Computed values

zircon (ZrSiO₄), La–F complex (La_Zr–F_O), charge +1, spin 1/2, about C1 symmetry, nucleus: Si with 4 O at 1.60 to 1.65 Å, 1.65 Å from the atom with the most spin by r²SCAN on HSE06 geometries (remark: the defect's images may have set the spin's place; the isotropic part lacks core polarization) → ²⁹Si isotropic hyperfine coupling constant 23.6 MHz, ²⁹Si anisotropic HFCC A_aniso (A∥ = A_iso + 2A_aniso) -0.70 MHz
4H-SiC (space group #186), O–Al complex (O_C–Al_Si), 4H polytype, charge 0, spin 1/2, on the hexagonal site of C and the quasi-cubic site of Si, about C1 symmetry, nucleus: Si with 3 C at 1.85 to 1.86 Å, with the most spin by HSE (remark: the isotropic part lacks core polarization) → ²⁹Si isotropic hyperfine coupling constant -357 MHz, ²⁹Si anisotropic HFCC A_aniso (A∥ = A_iso + 2A_aniso) -64.0 MHz
zinc-blende SiGe (space group #216), F–B complex (Fᵢ–B_Ge), an ordered alloy, charge -1, spin 1/2, about Cs symmetry, nucleus: Si with 4 Ge at 2.39 to 2.40 Å, 5.51 Å from the atom with the most spin by PBEsol on HSE06 geometries (remark: this charge is never the stable one; probably depends on the cell's size; the isotropic part lacks core polarization) → ²⁹Si isotropic hyperfine coupling constant -38.7 MHz, ²⁹Si anisotropic HFCC A_aniso (A∥ = A_iso + 2A_aniso) -2.91 MHz
diamond cubic Si (space group Fd-3m), Au on Si's site next to interstitial Mn, charge +1, spin 3/2, about C3v symmetry, nucleus: Si with 4 Si at 2.35 to 2.37 Å, 6.08 Å from the atom with the most spin, mean of 6 alike by DD-PBE0 on HSE06 geometries (remark: may be spin-contaminated; sensitive to the k-mesh; the isotropic part lacks core polarization) → ²⁹Si isotropic hyperfine coupling constant 3.75 MHz, ²⁹Si anisotropic HFCC A_aniso (A∥ = A_iso + 2A_aniso) 1.10 MHz
α-quartz SiO₂ (space group #154), Cu–Hf complex (Cuᵢ–Hf_Si), charge +2, spin 1/2, about C1 symmetry, nucleus: Si with 4 O at 1.57 to 1.68 Å, 2.77 Å from the atom with the most spin by PBEsol on HSE06 geometries (remark: the isotropic part lacks core polarization) → ²⁹Si isotropic hyperfine coupling constant 4.47 MHz, ²⁹Si anisotropic HFCC A_aniso (A∥ = A_iso + 2A_aniso) -0.40 MHz
hafnon (HfSiO₄), N–F complex (N_O–F_O), charge +1, spin 1/2, about Cs symmetry, nucleus: Si with 3 O at 1.62 to 1.63 Å and 1 N at 1.74 Å, 1.74 Å from the atom with the most spin by r²SCAN on HSE06 geometries (remark: the isotropic part lacks core polarization) → ²⁹Si isotropic hyperfine coupling constant 35.7 MHz, ²⁹Si anisotropic HFCC A_aniso (A∥ = A_iso + 2A_aniso) 0.95 MHz